First-principles data

When Ga3Se4 (P-43m) is calculated with r2SCAN+rVV10, the atomic volume is 25 A^3/atom.

We ran r²SCAN on monoclinic iron palladium (FePd) (C2/m, no. 12) and found that its atomic volume is 14 A^3/atom.